Calculated properties

| compound | space group | method | remark | energy of formation [eV/atom] |
|---|---|---|---|---|
| Mg2NF | R-3m | rev-vdW-DF2 | doubtful: it includes the strain energy of another functional's geometry | -1.84 |
| RbAlSi | P63/mmc | PET-OMat-S+D3(BJ) (machine-learned potential) | - | 0.02 |
| Sr2LuBiO6 | C2/m | SevenNet-0 (machine-learned potential) | - | -2.50 |
| Cs2Al2P2S | C2/m | PET-OMat-S (machine-learned potential) | - | -0.80 |
| Zr2TiZn | P4/mmm | DFT-r2SCAN | doubtful: it relaxed to a cell whose proportions differ from the given one's by over 8% | -0.12 |
| YHBrI | R3m | HSE06+D3(BJ) | - | -1.79 |
| W6PtAl | Pm-3 | PET-MAD-S 1.6 (machine-learned potential) | - | -0.06 |
| V2ReCuAs2 | Imma | PET-MAD-S 1.6 (machine-learned potential) | - | -0.18 |